Crystal & Case & Theory & Remark & Result \\
\hline
Σ25[001](710) STGB in BCC Ta & - & PBEsol & not checked against measurements & work of separation 4.54 J m-2 \\
hcp Ru(0001) / 7.2 Cl atoms per nm² / CsCl-type RuAl(110) junction & ordered bottom → top, 15:8 lateral supercell, strained ≤2%, close-packed directions in parallel & RPBE & the same calculation in r2SCAN missed its lab check; an idealized interface; the parted faces rebuild; a lower structure may exist & lowest work of separation over all cuts 1.32 J m-2 \\
interface between fcc Cu(111) and hcp Ru(0001) with 6.8 interfacial fluorine atoms per nm² & bottom layer named first, 13:12 surface-cell coincidence, residual strain ≤ 1.4%, close-packed rows at 16° to those of the preceding crystal & PBEsol & the same calculation in r2SCAN missed its lab check; an idealized interface; the parted faces rebuild; a lower structure may exist & lowest work of separation over all cuts 1.53 J m-2 \\
C54 TiSi$_2$(001)/TiSi$_2$(001) interface with 28.8 O atoms/nm² & close-packed rows parallel across the stack, lowermost layer listed first, axes a, b, c in order of increasing length & r²SCAN & this method missed its lab check; an idealized interface; it has moments that may be an artifact; a lower structure may exist & lowest work of separation over all cuts 1.02 J m-2 \\